Computed values

With r2SCAN+rVV10, we obtain for ZrRuOsSn [#216] a volumetric mass density of 12.49 g/cm^3, a decomposition energy ΔE$_{d}$ (compound minus competing phases) of 23 meV per atom and a cohesive energy E$_{c}$ of 6.68 eV atom⁻¹.